When the band of the O-H stretch of hydrogen-bonded OH bonded to Si (the 2nd highest in wavenumber of 3 such; one mode per cell) at the reacting site before the step O-H* + SiMe3Cl → O-SiMe3* + HCl on amorphous SiO2 with 4.1 OH per nm² (1.5 nm² cell) is calculated with rev-vdW-DF2 (remark: not checked against measurements; one small patch, and a learned potential made the glass), the infrared intensity (per cell, field normal to the surface) is 0.0 km/mol.
We ran PBEsol on the band of the symmetric Ge-B stretch of BH2 bonded to two Ge (one mode per cell) at the reacting site after the step B2H6(g) → BH3* + BH3(g) (at the two atoms of one dimer (bare Ge and bare Ge)) on otherwise H-covered Si(001)-2×1, with its top layer of Ge (simulation cell of 2.4 nm²) (remark: not checked against measurements; the product may have lower forms) and found that its infrared intensity (per cell, field normal to the surface) is 1.1 km/mol.